* SnPdSe4 in No. 14: PBEsol mean interatomic distance between selenium and its 2 nearest neighbouring atoms 2.481 Å
* Pd2K4Te3Se in No. 8: HSE06 mean interatomic distance between selenium and its 2 nearest neighbouring atoms 2.540 Å, mean interatomic distance between tellurium and its 2 nearest neighbouring atoms 2.638 Å